DFT results

According to DFT-HSE06, Cr substituting for Ag (site 2 of 2) in Ag3PSe4 (space group Pmn21) (1 in 12) (remark: doubtful: it includes the strain energy of another functional's geometry) has a ΔE_sub of -0.2 eV.
At the r2SCAN+rVV10 level, substitutional Co on the Sn site in 2H-SnS2 (space group P-3m1) (substituted fraction x = 1/9) shows a ΔE_sub of 1.3 eV.
According to PET-OMat-S (machine-learned potential), substitutional Ag on the Ir site in L12 TaIr3 (substituted fraction x = 1/24) has a ΔE_sub of 2.1 eV.
According to r2SCAN-L, substitutional vanadium on the Ti site in Ti2Ru (space group I4/mmm) (substituted fraction x = 1/18) (remark: doubtful: it includes the strain energy of another functional's geometry) has a ΔE_sub of 0.2 eV.
At the DFT-r2SCAN level, substitutional Sn on the Ge site in Y5Ge3 (space group P6_3/mcm) (substituted fraction x = 1/12) shows a ΔE_sub of 0.3 eV.
At the DFT (LDA) level, substitutional Bi on the Al site (11-fold site) in Cu2Al3 (space group P-3m1) (substituted fraction x = 1/18) (remark: doubtful: it includes the strain energy of another functional's geometry) shows a ΔE_sub of 2.0 eV.
According to DFT-HSE06, I substituting for Se in Y5SnSe4 (space group I4/m) (1 in 12) has a ΔE_sub of 2.4 eV.
At the DFT-HSE06 level, substitutional Bi on the Nb site in Hf3NbN4 (space group R-3m) (substituted fraction x = 1/4) (remark: doubtful: it includes the strain energy of another functional's geometry) shows a ΔE_sub of 6.8 eV.
At the rev-vdW-DF2 level, substitutional P on the Se site (site 4 of 7) in ordered HfSe1.75Te0.25 (space group P3m1) (substituted fraction x = 1/21) shows a ΔE_sub of 1.8 eV.
At the DFT-HSE06 level, substitutional Zr on the W site in D019 WIr3 (substituted fraction x = 1/6) shows a ΔE_sub of -2.3 eV.
At the r2SCAN+SOC level, substitutional Bi on the W site in WAlO4 (space group C2/m) (substituted fraction x = 1/8) shows a ΔE_sub of 6.2 eV.
According to PET-OMat-S (machine-learned potential), substitutional Al on the Si site in Co3Si (space group P6_3/mmc) (substituted fraction x = 1/6) has a ΔE_sub of 0.4 eV.